Within PBEsol+D3(BJ), Sn2SiGe3Se12 (P1, No. 1) (remark: doubtful: it includes the strain energy of another functional's geometry) is found to have an energy of mixing from SnGe2Se6 and SnSi2Se6 in the C2/c structure of -0.585 meV/atom.
Within hybrid DFT (HSE06), Sn2Si3GeSe12 (P1, No. 1) is found to have an energy of mixing from SnGe2Se6 and SnSi2Se6 in the C2/c structure of -0.282 meV/atom.